| Formula | Case | Theory | Remark | IR intensity per cell summed over both in-plane directions [km/mol] |
|---|---|---|---|---|
| (101) surface of α-cristobalite SiO2 with 4.9 Q³ silanols/nm² | band of the Si-O stretch of OH bonded to Si (mixed with the motion of the slab's own bonds; the lower in wavenumber of 2 such; one mode per cell) at the reacting site before the step O-HfCl3* + HCOOH → O-HfCl2(O2CH)* + HCl (earlier: HfCl4 binds at O-H and loses Cl as HCl), A_cell = 1.6 nm² | GGA-PBEsol | not checked against measurements; rough, from few k-points | 120 |